Calculations on gaseous Mo(PhEt)(CO)2 (name: dicarbonyl(ethylbenzene)molybdenum) with G0W0@ωB97X-D3(BJ)//ωB97X-D3(BJ) (remark: not checked against measurements) yield a binding energy of occupied level 19 (counted from the highest, with levels of like energy grouped) of 21.0 eV, a binding energy of occupied level 20 (counted from the highest, with levels of like energy grouped) of 23.8 eV, a binding energy of occupied level 21 (counted from the highest, with levels of like energy grouped) of 25.2 eV, a binding energy of occupied level 22 (counted from the highest, with levels of like energy grouped) of 26.9 eV and a binding energy of occupied level 23 (counted from the highest, with levels of like energy grouped) of 33.1 eV.

With transition-state theory on r2SCAN+rVV10, we obtain for the etch step (*N)3SiF + HCl(g) → (*N)2SiClF + *NH (HCl breaking the Si-N back bond) on NH2/NH-terminated β-Si3N4(10-10) (4.5 NH2/nm², 4.5 NH/nm²) (1.32 nm² cell) (remark: this method missed its lab check on barriers; a higher saddle may lie on the way) a log10 of the rate of crossing the barrier in s⁻¹ (from the gas at 1 Torr, per free site, 600 °C) of -3.4.

Calculations on an O atom (bonded to 3 Ga; 2.75 Å from the defect) at interstitial H (charge -1; as H on metal; nearest metals Ga at 1.5 Å, Zn at 2.8 Å, Zn at 2.9 Å, Ga at 3.1 Å and Ga at 3.2 Å) in amorphous Ga-Zn oxide (Ga:Zn = 1:1) with r2SCAN (remark: not checked against measurements; a learned potential made the glass; usually not the lowest form at this charge; without the cell's charged background, about 0.2 eV higher per unit of positive charge; with the core hole its sign may differ) yield an initial-state O 1s binding-energy shift (relative to its element's mean in the defect-free film) of 0.32 eV and an initial-state O 1s binding-energy shift (relative to the same atom without the defect) of -0.18 eV.

With B3LYP-D4/C-PCM, we obtain for the first intermediate in the aqueous cleavage of the Si-Si bond of Si(SiH3)2F-SiH3 (a cluster model of silicon) by F⁻ with NH4⁺ (3 further explicit waters, etchant at 1 mol/L, its parts already together, associative path; at this point: adduct) a Si-Si distance (bond to the leaving group) of 2.342 Å.

With HSEsol, we obtain for the Zn_{Al}–Zn_{Al} complex in alpha-Al2O3 in R-3c (in its lowest form at each charge) (remark: the supercell may bias an open shell's anisotropy; not checked against measurements) a lowest principal value of the elastic dipole (positive if it expands the crystal) (charge 0) of 10.3 eV, a middle principal value of the elastic dipole (positive if it expands the crystal) (charge 0) of 15.8 eV and a highest principal value of the elastic dipole (positive if it expands the crystal) (charge 0) of 18.0 eV.

Calculations on the second intermediate in the aqueous cleavage of the Si-C bond of SiF3-CH2Si(OH)3 (a cluster model of SiC or SiCO) by HF2⁻ (3 further explicit waters, etchant at 1 mol/L, associative path; at this point: adduct) with B3LYP-D4/C-PCM yield a Si-C distance (bond to the leaving group) of 1.942 Å.

With r2SCAN+rVV10, we obtain for monoclinic HfO2 (P21/c) alloyed with Si and Ti at 6.25% and 6.25% of the metal sites, respectively (stress-free, one quasi-random Hf28Si2Ti2O64 cell) (remark: not checked against measurements; a more distorted form of the stress-free monoclinic phase is lower) a Hill bulk modulus of 199 GPa and a Hill shear modulus of 87 GPa.

Calculations on Se_{As} in AlAs (in its lowest form at each charge) with r2SCAN (remark: not checked against measurements) yield a relaxation volume (charge +1, Fermi level at the valence band top) of 1.0 Å³, a relaxation volume (charge +1, Fermi level at the conduction band bottom) of -2.1 Å³, a slope of the formation energy with tensile biaxial strain in the (001) plane (charge +1, Fermi level at the valence band top) of -5 meV/% and a slope of the formation energy with tensile strain under uniaxial stress along [110] (charge +1, Fermi level at the valence band top) of -3 meV/%.

Calculations on the reaction In* + 3 F* + PEt3(g) → In vacancy + InF3(PEt3)(g) at a top In atom (originally bonded to 3 O and 3 F) on bixbyite-structure In2O3(111) fluorinated to 3.4 F per nm² (1.78 nm² cell) with HSE06-D3(BJ)//r2SCAN+rVV10 (remark: not checked against measurements) yield an overall reaction energy per atom removed of 4.25 eV.

Calculations on W_{C} in cubic diamond (C) (charge +1, spin 1/2, about D2d symmetry, nucleus: C with 4 C at 1.50 to 1.56 Å, 2.61 Å from the atom with the most spin, mean of 8 alike) with HSE06 yield an isotropic ¹³C hyperfine coupling a of 32.2 MHz, an axial ¹³C hyperfine coupling b (A∥ = a + 2b) of 2.43 MHz, a net spin on the atom (in its Voronoi cell) of 0.019 electrons, a net s spin on the atom (in its PAW sphere) of 0.005 electrons and a net p spin on the atom (in its PAW sphere) of 0.010 electrons.

With optB88-vdW//rev-vdW-DF2, we obtain for Ni(CH2CHCH2)Cp adsorbed on Ni/Si-terminated NiSi(111) precovered with 1.7 CH2CHCH2 per nm² (1.16 nm² cell) (remark: the same calculation in rev-vdW-DF2 missed its lab check on clean surfaces) a formation energy (against Ni(CH2CHCH2)Cp(g)) of -2.01 eV.

With HSE06//r2SCAN+rVV10, we obtain for surface-fluorinated rutile-type GeO2(110) with initial F densities of 5.6 nm⁻² (terminal) and 5.6 nm⁻² (bridging), after HF adsorption to 0.9 nm⁻² (1.07 nm² cell) (remark: sensitive to the slab's thickness) a highest occupied level of the slab's upper half (relative to vacuum) of -10.96 eV and a lowest unoccupied level of the slab's upper half (relative to vacuum) of -6.89 eV.

Calculations on the etch step (*O)SiF2(CH3) + HF(g) + NH3(g) → *OH + NH3(g) + SiF3(CH3)(g) (HF breaking the last Si-O back bond, with NH3 as the proton's relay) on α-cristobalite SiO2(101) surface with 4.9 single silanols/nm² (1.63 nm² cell) with HSE06-D3(BJ)//r2SCAN+rVV10 with a ωB97M-V cluster correction (remark: r2SCAN+rVV10 missed its lab check on barriers; a barrierless path may exist; a higher saddle may lie on the way; the saddle covers only a later part of the step) yield a transition-state energy (relative to the separated reactants) of -0.85 eV.

Calculations on an O₂Si≡Si• centre near the SiO2/Si(110) interface (1.4 Å into the amorphous SiO2 from interface 1, total charge 0, reaction: Si-Cl + H2O → Si-OH + HCl) with r2SCAN (remark: one path at one site in one model; a higher saddle may be missing; only H's modes are counted, with one too many at the saddle; not checked against measurements) yield a zero-point correction to the forward barrier (with hydrogen) of 0.000 eV, a zero-point correction to the forward barrier (with deuterium) of 0.000 eV, a zero-point correction to the reverse barrier (with hydrogen) of 0.103 eV, a zero-point correction to the reverse barrier (with deuterium) of 0.073 eV, a zero-point correction to the reaction energy (with hydrogen) of -0.103 eV and a zero-point correction to the reaction energy (with deuterium) of -0.073 eV.

Calculations on the gas-phase protolysis RhCl3 + HN(CH3)2 → Rh(N(CH3)2)Cl2 + HCl with transition-state theory with Eckart tunneling on r2SCAN-D4//ωB97X-D3(BJ) (remark: the same calculation in ωB97M-V missed its lab check on rates; a ground state's spin is unsure; needs a change of spin, so may be far slower; overstated, as the saddle lies below the reactants; the pair may be trapped as a complex) yield a log10 of the rate constant in cm³ molecule⁻¹ s⁻¹ (100 °C, singlet path, high-pressure limit) of -9.4, a log10 of the rate constant in cm³ molecule⁻¹ s⁻¹ (200 °C, singlet path, high-pressure limit) of -9.6, a log10 of the rate constant in cm³ molecule⁻¹ s⁻¹ (300 °C, singlet path, high-pressure limit) of -10.1 and a log10 of the rate constant in cm³ molecule⁻¹ s⁻¹ (400 °C, singlet path, high-pressure limit) of -10.6.

With r2SCAN+rVV10, we obtain for a neutral Sn atom on C's site in H-covered diamond(001)-2×1 (1.01 nm² cell) (remark: this method missed its lab check; includes a rearrangement of the surface) a segregation energy from the ninth atomic layer to the top atomic layer (negative if favourable) of -9.77 eV, a segregation energy from the ninth atomic layer to the second atomic layer (negative if favourable) of -6.64 eV, a segregation energy from the ninth atomic layer to the third atomic layer (between the dimer rows) (negative if favourable) of -3.89 eV, a segregation energy from the ninth atomic layer to the third atomic layer (under a dimer row) (negative if favourable) of -0.68 eV, a segregation energy from the ninth atomic layer to the fourth atomic layer (between the dimer rows) (negative if favourable) of -2.31 eV and a segregation energy from the ninth atomic layer to the fourth atomic layer (under a dimer row) (negative if favourable) of 1.34 eV.

Calculations on the polar orthorhombic Pca2_1 phase of HfO2 with 12.5% of its cations replaced by La plane by plane in adjacent planes normal to its a axis and 3.12% of its O sites vacant for charge compensation (stress-free, Hf28La4O62 cell, single domain, axis 1 the long one and 3 along the polarization as counted from fluorite) with r2SCAN+rVV10 (remark: not checked against measurements) yield a piezoelectric constant e33 of -0.69 C/m², a piezoelectric constant e31 of -0.66 C/m², a piezoelectric constant e32 of -0.80 C/m², a piezoelectric constant e15 of 0.01 C/m² and a piezoelectric constant e24 of 0.78 C/m².

With optB86b-vdW on r2SCAN geometries, we obtain for Ni migration by the vacancy mechanism in NbSi2 in P6222 (on Nb's site, paired with a vacancy of Nb, rich limits set by the pure elements or spontaneous vacancies, ignoring other compounds) (remark: the same calculation in r2SCAN missed its lab check; an upper bound; diffusion in real samples may be far faster) an activation energy of diffusion with equilibrium vacancies (Nb-rich) of 7.88 eV and an activation energy of diffusion with equilibrium vacancies (Si-rich) of 6.29 eV.

Calculations on the band of the skeletal bend at C bonded to two C, Mo and N (mixed with the symmetric Mo-N stretch of NH bonded to C and two Mo; the 3rd highest in wavenumber of 3 such; one mode per cell) at the reacting site after the step aniline → NHPh* + H* (aniline dissociates at a bond to H) on adsorbate-free Mo(110) (1.1 nm² cell) with r2SCAN+rVV10 (remark: not checked against measurements; the product may have lower forms) yield an infrared intensity (per cell, field normal to the surface) of 0.5 km/mol.

With optB88-vdW//rev-vdW-DF2, we obtain for the reaction SiCl4* → SiCl3* + Cl* on Ni-terminated δ-Ni2Si(100) (axes b < a < c) precovered with 5.7 Cl per nm² (1.05 nm² cell) (remark: the same calculation in rev-vdW-DF2 missed its lab check on clean surfaces' barriers; DFT didn't follow the whole path; the clean surface's value is doubtful) an energy of the transition state less that on the clean surface, both relative to the gas of 0.50 eV.

Calculations on Sc_{Si} in 4H-SiC (4H polytype, charge 0, spin 1/2, on the quasi-cubic site of Si, about Cs symmetry) with HSE06 yield a net spin on all the C atoms of 0.88 electrons, a net spin on all the Sc atoms of 0.10 electrons and a net spin on all the Si atoms of 0.02 electrons.

With B2GP-PLYP-D3(BJ)//ωB97X-D3(BJ), we obtain for the gas-phase dissociative ionization e⁻ + GeMe3(NiPr2) → GeMe3 + NiPr2⁺ (rearranged) + 2 e⁻ (remark: not checked against measurements) a thermochemical threshold energy at 0 K of 7.76 eV.

With binary-encounter-Bethe (BEB) theory on G0W0 levels//ωB97X-D3(BJ), we obtain for gaseous TaF4(NiPr2) (name: (diisopropylamido)tetrafluorotantalum) (remark: not checked against measurements) a total electron-impact ionization cross section at 70 eV of 26.5 Å², a total electron-impact ionization cross section at 100 eV of 26.8 Å², a total electron-impact ionization cross section at 200 eV of 22.5 Å², a total electron-impact ionization cross section at 500 eV of 13.9 Å² and a total electron-impact ionization cross section at 1000 eV of 8.57 Å².

With BEEF-vdW on rev-vdW-DF2 geometries, we obtain for an ordered monolayer of the alkene C14H28 (Ge-H* + R-CH=CH2 → Ge-CH2CH2R*, R = dodecyl) on H-capped Ge(111) (every first-layer Ge bearing a single H) (4.81 molecules per nm², 2 per cell) (remark: this kind of calculation missed its lab check; such changes were mostly too negative) a change in work function on coating (the step in the vacuum level, with no band bending) of -0.90 eV.